(001)-oriented polar orthorhombic ZrO2 (space group Pca2_1) between short-circuited titanium-terminated TiN(111) electrodes, 8 cation planes thick, rock-salt TiN strained to fit the film, abrupt single-domain model, polarization counted from cubic fluorite, with 1/2 O added for each outermost cation at its top interface by r²SCAN+rVV10 (remark: not checked against measurements; a band edge is near the Fermi level in r2SCAN+rVV10, so carriers may spill into the film; electrons in the film probably pin an interface's barrier; such voltages were far off in lab checks, mostly with the wrong sign) → V_built-in (top-electrode minus bottom-electrode electron barrier, zero electric displacement) -0.11 V
pristine GaN(10-10), surface N atom (bonded to 3 Ga, and to Si of the adsorbate; level with the adsorbate-free surface's top heavy atom) beside reacted SiH4 (split into SiH3 (on N) and H (on Ga)), coverage 1.01 per nm² by r²SCAN on r²SCAN+rVV10 geometries (remark: other products may be lower) → ground-state q_Bader(N) -1.89 e, QTAIM charge of N in the presence of the core hole, including the hole's charge -1.51 e